DFT results

| Formula | Space group | Case | Theory | Remark | Result |
|---|---|---|---|---|---|
| TaO(PO4) | C2/c | - | r2SCAN | - | density 5.45 g/cm³; energy above competing phases 20 meV/atom; cohesive energy 6.44 eV/atom |
| carbon-doped GaP grown at 900 °C and anion share 0 with a dopant concentration of 10^17 cm⁻³ | - | - | VASP (PBEsol) | an upper limit | log10 of the compensating charge per cm³ 12 |
| HfO2: polar orthorhombic HfO2 with 2 O, 1 Zr and 2 H added, and 1 Hf removed, in charge state +2, structure e02520 | - | - | Our DFT code (PBEsol) | - | energy from the start -0.06 eV |
| RbPb2Br5 | I4/mcm | - | r2SCAN+rVV10 | - | energy of formation -1.32 eV/atom |
| ZrGa3(112) | I4/mmm | - | r2SCAN | - | surface energy 1.32 J/m2 |
| Si(SO4)2 | P-3 | - | r2SCAN+D4 | - | density 2.98 g/cm³; energy above competing phases -32 meV/atom |
| CsY2CuS4 | Cmcm | - | HSE06 | - | calculated least direct gap 2.03 eV |
| PaPd3B | Pm-3m | no spin | r2SCAN | - | volume 16.2 Å³/atom |
| hexagonal YGaO3 | P63cm | neutral O vacancy, O-rich | r2SCAN | - | defect formation energy 4.86 eV |
| BeWN2 | P63mc | - | HSE06 | - | calculated band gap 1.88 eV |
| hole-doped H/Si2Ge2/Br (p = 2×10¹³ cm⁻², strain ε = −1.5%) | - | - | VASP (PBE, rigid bands) | - | Stark shift of the gap -141 meV; capacitance-equivalent thickness 1.79 nm |
| BaAgBi | P63/mmc | - | r2SCAN | - | calculated band gap 0.00 eV |
| monoclinic Li3InCl6 | C2/m | - | HSE06 | - | calculated band gap 4.91 eV |
| Ga4As3Sb strained by +0.3% | - | - | PBEsol | - | energy above the binaries 25.4 meV per atom |
| BaRh3AlP2(001) | P4/nmm | another cut | r2SCAN | - | surface energy 0.77 J/m2 |
| crystal of silicon grown at 900 °C with boron impurities at a density of 10^20.25 cm⁻³ | - | - | VASP (PBEsol) | an upper limit | log10 of the compensating charge per cm³ 12 |